First-principles data

Q: What does r2SCAN+U give for NaBaVF6 (P312, no. 149)?
A: The cell volume per atom is 16.4 Å3/atom.

Q: What does DFT (r2SCAN) give for Sc6IrAu5 (Cmmm, no. 65)?
A: The cell volume per atom is 18.9 Å3/atom.

Task: estimate the r2SCAN+rVV10 result for BaLaAlS4 (P2_1/m, no. 11).
Answer: cell volume per atom 25.6 Å3/atom

Q: What does r2SCAN+rVV10 give for CaIn2Te4 (Cccm, no. 66)?
A: The cell volume per atom is 33.9 Å3/atom.

Task: estimate the r2SCAN+rVV10 result for InSbO3 (R-3).
Answer: cell volume per atom 16.6 Å3/atom

Task: estimate the DFT (r2SCAN) result for Na3Rh2US6 (C2/m, no. 12).
Answer: cell volume per atom 19.2 Å3/atom

Task: estimate the DFT (r2SCAN) result for UH2Te (Pmmn, no. 59).
Answer: cell volume per atom 15.3 Å3/atom

Q: What does DFT (r2SCAN) give for Ni2PtAl3 (P4/mmm, no. 123)?
A: The cell volume per atom is 12.6 Å3/atom.

Task: estimate the DFT (r2SCAN) result for Ti2In (I4/mmm).
Answer: cell volume per atom 18.6 Å3/atom

Task: estimate the DFT (r2SCAN) result for Y5Au2Si2 (Cmce).
Answer: cell volume per atom 24.2 Å3/atom

Q: What does DFT (r2SCAN) give for SrZrRh (P4/nmm, no. 129)?
A: The cell volume per atom is 27.0 Å3/atom.

Task: estimate the DFT (r2SCAN) result for Zn3MnSe4 (P-43m, no. 215).
Answer: cell volume per atom 23.6 Å3/atom